Computed values

## orthorhombic Zr3Pd2Zn9 intermetallic (Immm, orthorhombic)
r²SCAN results
nearest neighbours (Zn–Zn): 2.36 Å
nearest neighbours (Pd–Zn): 2.55 Å
nearest neighbours (Zr–Pd): 2.92 Å
nearest neighbours (Zr–Zn): 2.94 Å

## Zr2GeAs (R-3m)
r²SCAN results
nearest neighbours (Zr–Ge): 2.72 Å
nearest neighbours (Zr–As): 2.75 Å

## monoclinic C4H14Cl4CuN2 (P21/c, monoclinic)
r2SCAN+rVV10 results
nearest neighbours (N–H): 1.03 Å
nearest neighbours (H–C): 1.09 Å
nearest neighbours (H–Cl): 2.18 Å
nearest neighbours (Cu–Cl): 2.28 Å

## Fr2Tl2Pb (C2/c)
r²SCAN results
nearest neighbours (Tl–Tl): 3.17 Å
nearest neighbours (Tl–Pb): 3.18 Å
nearest neighbours (Fr–Tl): 4.07 Å

## hexagonal yttrium nickel boride YNi2B (P6222, hexagonal)
r²SCAN results
nearest neighbours (Ni–B): 1.98 Å
nearest neighbours (Y–B): 2.81 Å

## tetragonal La2Zn5Al3 intermetallic (P-4m2, tetragonal)
r²SCAN results
nearest neighbours (Zn–Al): 2.49 Å
nearest neighbours (Zn–Zn): 2.53 Å
nearest neighbours (Al–Al): 2.64 Å
nearest neighbours (La–Al): 3.30 Å

## Ti3FeNi2 (P4/mmm)
r²SCAN results
nearest neighbours (Ti–Ni): 2.54 Å
nearest neighbours (Ti–Fe): 2.55 Å

## rhombohedral lanthanum chromium selenide LaCr4Se8 (R-3m, rhombohedral)
r²SCAN results
nearest neighbours (Cr–Se): 2.50 Å
nearest neighbours (La–Se): 2.97 Å

## BaSrZn2Bi4 (I4mm)
r2SCAN+rVV10 results
nearest neighbours (Zn–Bi): 2.83 Å
nearest neighbours (Bi–Bi): 3.23 Å
nearest neighbours (Sr–Bi): 3.46 Å
nearest neighbours (Ba–Bi): 3.54 Å

## monoclinic potassium thallium iron fluoride K2TlFeF6 (P21/c, monoclinic)
r2SCAN+U results
nearest neighbours (Fe–F): 1.95 Å
nearest neighbours (K–F): 2.62 Å
nearest neighbours (Tl–F): 2.65 Å

## monoclinic CaNiAs2O7 (P21/c, monoclinic)
r2SCAN+U results
nearest neighbours (As–O): 1.66 Å
nearest neighbours (Ni–O): 1.98 Å
nearest neighbours (Ca–O): 2.36 Å

## cubic potassium thallium neptunium oxide K4TlNp3O12 (Im-3m, cubic)
r²SCAN results
nearest neighbours (Np–O): 1.92 Å
nearest neighbours (Tl–O): 2.38 Å
nearest neighbours (K–O): 3.04 Å